Computed values

* Bi2GaSbTe6, sheet: PBE conduction band minimum below the vacuum level 4.75 eV
* SrBi$_{2}$O$_{4}$, 2D sheet: PBE conduction band minimum below the vacuum level 1.95 eV
* WMoO4, sheet: r2SCAN+rVV10 conduction band minimum below the vacuum level 5.63 eV
* MnPO$_{3}$, 2D sheet: WC (remark: not the ground state) conduction band minimum below the vacuum level 5.40 eV
* MnBi2Se4, sheet: HSE06 conduction band minimum below the vacuum level 4.51 eV
* Bi2Se3, sheet: HSE06@PBE conduction band minimum below the vacuum level 4.95 eV
* HfZrSn$_{4}$S$_{12}$, 2D sheet, +2% uniaxial strain along a shortest lattice vector: PBE0@PBE conduction band minimum below the vacuum level 5.01 eV
* PbO, 2D sheet, +2% biaxial strain in its plane: LDA conduction band minimum below the vacuum level 2.53 eV
* AsSbSTe$_{2}$, 2D sheet, +1.5% biaxial strain in its plane: AM05 (remark: doubtful: the k-points may have missed a band edge, or a crossing of bands) conduction band minimum below the vacuum level 4.96 eV
* ordered MoS$_{0.5}$Se$_{1.5}$, 2D sheet, -1% uniaxial strain in its plane, at right angles to a shortest lattice vector: PBE (remark: doubtful) conduction band minimum below the vacuum level 3.83 eV
* ordered InSe$_{0.5}$S$_{0.5}$, 2D sheet, +4.8% uniaxial strain along a shortest lattice vector, other dimensions held: HSE06@PBE (remark: doubtful) conduction band minimum below the vacuum level 4.69 eV
* HfSSe, sheet: PBE conduction band minimum below the vacuum level 4.96 eV
* BiSbSe$_{3}$, 2D sheet, -1% biaxial strain in its plane: LDA (remark: doubtful) conduction band minimum below the vacuum level 4.87 eV
* ScSbS$_{3}$, 2D sheet: PBEsol conduction band minimum below the vacuum level 4.36 eV
* ZrSn$_{3}$S$_{8}$, 2D sheet, -1.2% biaxial strain in its plane: PBEsol conduction band minimum below the vacuum level 5.85 eV
* AlSe, 2D sheet: r2SCAN conduction band minimum below the vacuum level 3.39 eV